Calculated properties

Crystal & System & Theory & Remark & Change in the electron barrier on polarization switching (pointing away from the electrode minus toward it) [eV] \\
\hline
Re/o-ZrO2/Re stack in short circuit ((111)-oriented Pca2_1 film, (0001)-oriented metal) & 6 cation monolayers, misfit taken up by straining the hcp Re, atomically abrupt interfaces, no domain walls, polarization referred to the cubic fluorite structure & TASK on r2SCAN+rVV10 geometries & the same calculation in r2SCAN+rVV10 missed its lab check; includes any change in the interface's bonding & 0.26 \\
wurtzite-phase Al0.67Sc0.33N (0001) layer between two grounded Ti-terminated TiN (111) contacts & 8 cation planes thick, ordered alloy with zigzag chains of the rarer cation, rock-salt TiN strained to fit the film, abrupt single-domain model, with Nb in place of the metal of the electrode's first plane at its top interface, at the top electrode & TASK on r2SCAN+rVV10 geometries & the same calculation in r2SCAN+rVV10 missed its lab check; the electrode is strained by up to 5.6%; includes any change in the interface's bonding & -0.96 \\